Calculated properties

transition-state theory on optB88-vdW//r²SCAN+rVV10 gives the reaction O-H* + MoOCl4 → O-MoOCl3* + HCl on disordered RuO2 layer on Ru(0001), with 3.8 OH per nm² (a model of ruthenium's native oxide) (surface cell area 1.57 nm², p = 10 Pa) (remark: not checked against measurements; its electronic state is in doubt; one patch of a glass that a learned potential made; other bonds change too; with estimated vibrations) an Arrhenius activation energy for desorption of the gaseous product at 250 °C of 0.44 eV and a log10 k in s⁻¹ for the product desorption step at 250 °C of 11.0.

RPBE on r²SCAN geometries predicts that Mo on Ta's site in amorphous Ru50Ta50 (mean over sites) (remark: the same calculation in r2SCAN missed its lab check; a learned potential made the glass; only 2 sites gave a value; sites were chosen for an easy hop of the host's atom) has an excess activation energy of vacancy-mediated hopping over Ta's own (hop barrier difference less vacancy binding) of 0.30 eV.

HSE06 hybrid DFT gives a substitutional fluorine impurity (F_O) in amorphous InGaZnO4 (oxygen site, original nearest neighbors: Zn 1.96 Å, In 2.03 Å, In 2.08 Å) (remark: a learned potential made the glass; not checked against measurements; one site in one model; the ion has left its site, so it's more like an interstitial near a neutral vacancy; includes a lasting rearrangement of the glass) a (-1/+1) defect level below the bottom of the conduction band of -0.02 eV.

PBEsol ΔSCF on r²SCAN+rVV10 geometries gives a Mo atom (bonded to 6 C) of intact adsorbed Mo(CO)6 on bare cubic TaN(100), distorted (coverage 0.65 per nm²) (remark: not checked against measurements; the thin slab distorts; the surface is metastable, as it has a lower form; the slab is probably too thin, so it may be 0.4 eV off; less sure for a transition metal in a compound) a Mo 3d5/2 core-level shift vs. Mo bonded to 6 C in gaseous molybdenum hexacarbonyl (adsorbate-free surface work function added) of -3.25 eV.

r²SCAN+rVV10 predicts that polar orthorhombic (Pca21) ZrO2 with Ga on 12.5% of the cation sites and F on 6.25% of the anion sites (stress-free, one quasi-random Zr28Ga4O60F4 cell) has a ⟨ε^S⟩, static relative permittivity of 29.0, a static dielectric constant along the long a axis at fixed strain of 20.5, a static dielectric tensor component ε_22 at constant strain of 26.2 and an ε_33^S (static, polar axis c) of 40.1.

r²SCAN+rVV10 gives single Pt atom on freestanding pristine monolayer 1T-TiS2 (remark: not checked against measurements) an E_b for penetration through the sheet, from the landing site of 1.93 eV.

RPBE//rev-vdW-DF2 gives H atom transfer from adsorbed CH2N to the Si-terminated C54-TiSi2(111) surface, leaving HCN* (remark: not checked against measurements) a reaction energy with each species adsorbed separately of 0.32 eV.

r²SCAN+rVV10 gives a surface Hf atom (bonded to 6 O; 0.9 Å below the adsorbate-free surface's top heavy atom) beside reacted H2S (split into SH (on Hf) and H (on O)) on clean (001) face of HfO2 in the monoclinic phase (adsorbed at an areal density of 0.95/nm²) (remark: the surface is metastable, as it has a lower form; other products may be lower) a shortest Hf–O bond length of 2.04 Å and a longest Hf–O bond of 2.24 Å.

transition-state theory with Eckart tunneling on ωB97M-V//ωB97X-D3(BJ) (ωB97X-V for some structures) gives the gas-phase reaction Ru(C6H6) + C6H5OH → RuH(OC6H5)(C6H6) (second reactant: a molecular model of a phenolic hydroxyl; surface modeled: an oxidised carbon mask, or a resist) (remark: not checked against measurements; another of the model's groups binds in the highest saddle, which may lie too low; needs a change of spin, so may be far slower; overstated, as the saddle lies below the reactants) a log10 of the fraction of collisions leading to reaction at 100 °C (singlet path, high-pressure limit) of -0.9, a log10 of the fraction of collisions leading to reaction at 200 °C (singlet path, high-pressure limit) of -2.0, a log10 of the fraction of collisions leading to reaction at 300 °C (singlet path, high-pressure limit) of -2.8 and a log10 of the fraction of collisions leading to reaction at 400 °C (singlet path, high-pressure limit) of -3.3.

LAK + Boltzmann transport with a constant relaxation time predicts that Ca2Rh5B4 (space group Fmmm) (r2SCAN structure, axes a < b < c) (remark: the same calculation in r2SCAN missed its lab check on Hall coefficients for a constant mean free path) has a 295 K ordinary Hall coeff. (low field, B along a, − for electrons, + for holes) of 3.99 ×10⁻¹⁰ m³/C, a weak-field ordinary Hall coefficient at 295 K with the magnetic field along the b axis of 6.93 ×10⁻¹⁰ m³/C, a low-field ordinary R_H (295 K, H ∥ c) of 4.76 ×10⁻¹⁰ m³/C and an ordinary R_H at 295 K (low-field limit, directional average, negative if electron-like) of 5.23 ×10⁻¹⁰ m³/C.

transition-state theory with Eckart tunneling on r²SCAN-D4//ωB97X-D3(BJ) predicts that the homogeneous gas reaction in which RhCl(CO) oxidatively adds CH3CH2I to afford Rh(C2H5)ClI(CO) (remark: the same calculation in ωB97M-V missed its lab check on rates; needs a change of spin, so may be far slower; overstated, as the saddle lies below the reactants; may be far slower at low pressure; backside and radical paths weren't searched) has a log10 k_HPL (singlet pathway, T = 100 °C, k in cm³/molecule/s) of -9.6, a log10 k_HPL (singlet pathway, T = 200 °C, k in cm³/molecule/s) of -9.6, a log10 k_HPL (singlet pathway, T = 300 °C, k in cm³/molecule/s) of -9.6 and a log10 k_HPL (singlet pathway, T = 400 °C, k in cm³/molecule/s) of -9.8.

ωB97X-D3(BJ) gives the gas-phase protolysis WH2Cp2 + CH3OH → WH(CH3O)Cp2 + H2 a length of the first reactant's tungsten–hydrogen bond undergoing reaction of 1.70 Å, a W–H Mayer bond order in the first reactant (reacting bond) of 0.90, a Hirshfeld charge q_W in reactant 1 of 0.17 e, a H–O interatomic distance for the bond undergoing reaction in the second reactant of 0.96 Å and a Mayer bond order of the second reactant's reacting hydrogen–oxygen bond of 0.98.